First-principles data

Within r²SCAN+rVV10, ilmenite MgIrO3 is found to have a formation energy of -1.65 eV/atom.
Within r²SCAN, NaAg4F5 (R-3m, rhombohedral) is found to have a density of 6.60 g/cm³, an energy above competing phases of 1 meV/atom and a cohesive energy of 3.21 eV/atom.
Within GGA-PBE, NiZr(BO3)2 (R-3, rhombohedral) is found to have a formation energy of -2.32 eV/atom.
Rh2O3 (C2/m, monoclinic) was studied in r²SCAN, where its electronic permittivity by r2SCAN equals 10.13.